Computed values

## HfTaC₂ (P2/m), P4/mmm ordering
SCAN results
remark: doubtful: it includes the strain energy of another functional's geometry
energy per atom referenced to the Pm atomic arrangement: 17.07 meV atom⁻¹